First-principles data

cubic ScLiZnAl (F-43m, no. 216) / PET-OMAD-S (machine-learned potential) / lowest zone-center optical phonon frequency (negative if imaginary): 194.6 cm⁻¹
monoclinic CdN<sub>6</sub> (C2, no. 5), pressurized to 15 GPa / rev-vdW-DF2 / atomic volume: 10.6 Å³/atom